Simulation summary

compound & space group & system & theory & remark & result & experiment \\
\hline
Au1 Pt2 Sc3 & No. 123 & neutral point defect Au$_{Pt}$, periodic cell with 24 atoms & DFT (PBEsol) & - & density of states within about 0.4 eV of the Fermi energy 0.687 states/eV per atom & - \\
Mg1 Pb3 S4 & No. 166 & - & r2SCAN+rVV10+SOC & doubtful: it includes the strain energy of another functional's geometry & formation energy per atom -0.8 eV atom⁻¹ & - \\
ErTiGe & P4/nmm & (001) surface, 7.6 Å film & optPBE-vdW & - & density of states within about 0.2 eV of the Fermi energy 2.704 states/eV per atom; spin polarization near E$_F$ -68.80 %; maximum spin magnetic moment on a single atom 2.443 μB & - \\
Ga2 Te5 & No. 87 & (101) surface, 20.6-Å-thick slab & r2SCAN meta-GGA & - & ionisation energy 5.4 eV & - \\
B2 CoGa & - & point defect W$_{Ga}$, 1 out of 16 & r2SCAN meta-GGA & doubtful: the cells may be in different spin or electronic states, so their differences needn't come from the stated change & substitution energy E$_{sub}$ 0.2 eV & - \\
Mg4AgIn5 & P4/mmm & (110) surface, 9.1 Å film & HSE03 & doubtful: it includes the strain energy of another functional's geometry & specific surface energy 0.6 J m-2 & - \\
Ca2 Cu1 Ni1 Sn4 & No. 38 & - & HSE06 hybrid DFT & - & calculated VBM–CBM gap 0.0 eV & - \\
rutile TiO2 & P42/mnm & - & r2SCAN meta-GGA & - & bulk modulus K 235 GPa & bulk modulus 215 GPa (rutile) \\